* LiCaIr [F-43m]: DFT-r2SCAN volume 21.6 Å³/atom
* MgSn2F6 [P2_1/c]: DFT-r2SCAN volume 18.6 Å³/atom